Simulation summary

compound, symmetry, case, functional, remark, result
interstitial O in amorphous Ga-Zn oxide (Ga:Zn = 2:1), -, "at a site where it rests at charge 0 as a peroxide ion, with O bonded to Ga at 1.85 Å, Ga at 1.97 Å, and O bonded to Zn at 2.03 Å, Ga at 2.13 Å", DFT-r2SCAN, "a learned potential made the glass; not checked against measurements, and a related check on crystals missed; a single hole may be bound too weakly; one site in one model", (0/−1) acceptor level below the conduction band 0.87 eV; (−1/−2) double acceptor level below the conduction band 1.62 eV; (0/−1) acceptor level above the valence band 0.76 eV; (−1/−2) double acceptor level above the valence band 0.01 eV
CH3C(CH)NCCH3 adsorbed on Si-terminated CoSi2(111), -, -, rev-vdW-DF2, -, net Bader charge of the adsorbate -1.90 e; change in work function due to adsorption of one adsorbate per 1.12 nm² -0.84 eV; upper end of the adsorbate's harmonic vibrational spectrum 3046 1/cm
SiO2 glass with six Si atoms per OH group (represented by Si36O75H6), -, "reaction Si-OH + HF → Si-F + H2O of one molecule with one Si-OH bond, for cleavage of one typical Si–O bond of length 1.61 Å, Si center bound to 4 O, departing O bound to 1 H and 1 Si, Si–O–H angle 119°", r²SCAN on r²SCAN+rVV10 geometries, "barely checked against measurements; the glass is a bond-switching model; probably about 0.2 eV too low, to judge by coupled cluster on molecules; a higher saddle may lie on the way", ΔE‡ (relative to the separated gas molecule and glass) 0.77 eV; activation energy relative to the molecule's lowest-energy state next to the bond 1.08 eV
amorphous phase of In-Ga-Zn-O with 2:2:1 cation stoichiometry, -, "O atom (bonded to 1 In, 2 Ga and 1 Zn at 1.93 to 2.35 Å), non-defective cell, melt-quench realization 1", r²SCAN with semicore states, such values missed their lab check; a learned potential made the glass, nuclear quadrupole coupling constant C_Q of ¹⁷O 4.59 MHz
elementary step CN_ads → C_ads + N_ads at the Al-terminated Al3Ta(110) surface, -, -, rev-vdW-DF2, not checked against measurements, reaction energy with each species adsorbed separately 0.29 eV
titanium trialuminide, I4/mmm, "boron interstitial defect (B_i), alternative low-energy interstitial position, B with 4 Al and 2 Ti neighbours, 1.91 Å from the nearest Ti site of the perfect lattice", PBEsol on rescaled r²SCAN geometries, not checked against measurements, energy relative to the most stable r2SCAN site (B with 5 Al and 1 Ti neighbors) excluding zero-point energy -0.06 eV
gas-phase dissociative electron attachment e⁻ + BMeBr2 → BBr2 + CH3⁻, -, -, r²SCAN-D4//ωB97X-D3(BJ), not checked against measurements, minimum energy thermochemically required for the reaction at 0 K 4.25 eV
O vacancy with added S near the amorphous HfO2/amorphous In3GaZn2O8 interface, -, 0.1 angstroms inside the HfO2 (amorphous) from interface 1, HISS, one site in one model; a lower structure may be missing; not checked against measurements, "Eb(S) at EF = EC of a-In3GaZn2O8 (vs. free S atom, Eb > 0 means bound) 3.27 eV"